Simulation summary

Within PBEsol, Sc3GaBAl3N8 (Pm) (remark: doubtful: the cell and its end members may not have kept one structure) is found to have a formation energy referenced to the Pm phases of Sc3Ga2Al3N8 and Sc3B2Al3N8 of 33.38 meV/atom.